First-principles data

| crystal | space group | functional | result | measured |
|---|---|---|---|---|
| In2Ca3O6 | Pmc21, No. 26 | r2SCAN+U | mass density 5.08 g/cm3; ΔE vs. competing phases 30 meV/atom | - |
| Co5Mn6Ge | P3m1, No. 156 | r²SCAN | mass density 8.04 g/cm3; ΔE vs. competing phases 56 meV/atom; cohesive energy 4.09 eV atom⁻¹; electronic DOS g(EF) 0.43 per eV per atom | - |
| Pr3Sb2Te | Immm, No. 71 | r2SCAN+rVV10 | mass density 6.67 g/cm3; ΔE vs. competing phases -6 meV/atom; electronic DOS g(EF) 0.30 per eV per atom | - |
| Hf7CeO16 | P1, No. 1 | r²SCAN | mass density 9.92 g/cm3; ΔE vs. competing phases 44 meV/atom; cohesive energy 7.66 eV atom⁻¹ | - |
| 2H-NbSe2 | P63/mmc, No. 194 | rev-vdW-DF2 | mass density 6.28 g/cm3; ΔE vs. competing phases 10 meV/atom; electronic DOS g(EF) 1.02 per eV per atom | density = 6.28 g/cm³ |
| Sn3TiBa4O12 | P4/mmm, No. 123 | r²SCAN | mass density 6.91 g/cm3; ΔE vs. competing phases 7 meV/atom; cohesive energy 5.53 eV atom⁻¹ | - |
| ZnCN2 | R-3m, No. 166 | r²SCAN | mass density 4.13 g/cm3; ΔE vs. competing phases 52 meV/atom; cohesive energy 4.76 eV atom⁻¹ | - |
| InScO3 | R-3, No. 148 | r²SCAN | mass density 5.65 g/cm3; ΔE vs. competing phases 37 meV/atom; cohesive energy 5.81 eV atom⁻¹ | - |